Relaxed structures from a DFT study of these cases:
- bulk polar (Pca21) ZrO2; stress-free
- bulk hcp Co; stress-free
- a shorted capacitor of polar (Pca21) ZrO2 (111) between Co(0001) electrodes; 6 cation planes thick, hcp Co strained to fit the film, abrupt single-domain model

They can include metastable forms, forms that only their symmetry keeps from distorting, and reference structures, such as a clean host or a free molecule. Many lattices were held, and may come from another functional. Learned potentials proposed many of the starting structures, and made any amorphous part.

A periodic stack of film and electrode (54 Co, 48 O and 24 Zr atoms, net moment 94.2 μB), relaxed in r2SCAN+rVV10 with its third lattice vector free:
126
Lattice="-3.5037 6.2559 0 -7.3049 0 0 2.263 1.021 30.3569" pbc="T T T"
Zr -10.775 6.246 0.024
Zr -3.78 0.022 0.123
Zr -5.114 3.217 0.184
Zr -8.907 3.252 0.318
O -3.379 2.003 0.704
O -8.903 5.37 1.044
O -6.93 3.035 1.158
O -0.51 0.404 1.924
O -4.53 3.754 2.166
O -6.768 6.277 2.309
O -1.786 3.249 2.467
O -5.424 1.184 2.968
Zr -3.457 2.053 2.982
Zr -7.222 2.139 3.078
Zr -8.621 5.314 3.167
Zr -5.09 5.384 3.278
O -6.902 4.144 3.709
O -1.638 1.244 4.025
O -3.124 5.12 4.093
O -4.02 2.558 4.867
O -8.029 5.885 5.15
O -6.771 2.152 5.282
O -5.274 5.369 5.415
O -1.62 3.319 5.934
Zr -6.956 4.182 5.95
Zr -1.315 1.187 6.129
Zr -3.421 4.259 6.051
Zr -5.09 1.259 6.234
O -3.101 6.269 6.661
O -5.139 3.376 6.99
O -3.122 0.999 7.053
O -7.524 4.687 7.841
O -0.72 1.764 8.114
O -2.968 4.282 8.249
O -5.273 1.24 8.375
O -5.125 5.451 8.89
Zr -3.158 6.317 8.921
Zr -6.93 6.386 9.015
Zr -4.819 3.321 9.091
Zr -1.285 3.392 9.199
O -3.103 2.142 9.623
O -6.619 3.125 10.023
O -8.643 5.509 9.97
O -0.229 0.571 10.8
O -4.225 3.89 11.071
O -6.475 6.407 11.211
O -1.465 3.369 11.342
O -5.124 1.31 11.909
Zr -3.154 2.19 11.863
Zr -6.925 2.265 11.982
Zr -8.303 5.433 12.074
Zr -4.8 5.51 12.175
O -6.589 4.271 12.597
O -1.343 1.378 12.93
O -2.824 5.272 12.966
O -3.715 2.72 13.73
O -7.67 6.003 14.076
O -6.501 2.33 14.177
O -4.998 5.502 14.323
O -1.309 3.508 14.82
Zr -6.668 4.318 14.945
Zr -3.143 4.402 14.924
Zr -1.015 1.338 15.011
Zr -4.827 1.383 15.052
O -2.797 6.441 15.419
O -4.801 3.462 15.895
O -2.867 1.308 16.005
Co -2.914 6.631 17.429
Co -5.498 2.524 17.593
Co -4.246 4.561 17.599
Co -5.347 6.635 17.639
Co -7.762 6.653 17.621
Co -2.937 2.515 17.653
Co -0.536 2.508 17.688
Co -6.687 4.59 17.722
Co -1.736 4.56 17.68
Co -5.527 1.09 19.537
Co -3.069 1.109 19.631
Co -0.625 1.083 19.602
Co -4.237 3.178 19.589
Co -2.991 5.281 19.575
Co -6.659 3.174 19.681
Co -1.802 3.191 19.666
Co -7.846 5.283 19.679
Co -5.398 5.272 19.653
Co -4.314 1.779 21.661
Co -1.863 1.777 21.677
Co 0.563 1.775 21.692
Co -5.467 3.866 21.694
Co -3.042 3.869 21.672
Co -0.604 3.865 21.697
Co -6.64 5.952 21.695
Co -4.202 5.955 21.691
Co -1.785 5.957 21.668
Co -5.511 1.097 23.681
Co -3.086 1.109 23.663
Co -0.65 1.098 23.692
Co -6.684 3.177 23.685
Co -4.241 3.182 23.684
Co -1.821 3.182 23.692
Co -7.863 5.269 23.664
Co -5.409 5.266 23.678
Co -2.984 5.259 23.676
Co -1.89 1.796 25.737
Co -5.47 3.851 25.75
Co -0.621 3.875 25.71
Co -1.815 5.935 25.748
Co -6.649 5.955 25.655
Co -4.289 1.81 25.773
Co 0.572 1.774 25.761
Co -3.037 3.856 25.804
Co -4.212 5.95 25.769
Co -6.667 4.595 27.602
Co -7.913 6.644 27.581
Co -0.688 2.471 27.665
Co -5.464 6.655 27.668
Co -5.586 2.445 27.773
Co -4.267 4.566 27.752
Co -1.769 4.578 27.819
Co -3.035 6.632 27.771
Co -3.097 2.477 27.928
O -5.545 5.415 29.229
O 1.229 2.614 29.675
O -1.022 5.252 29.762
O -3.296 2.239 29.949
O -3.218 6.364 30.266
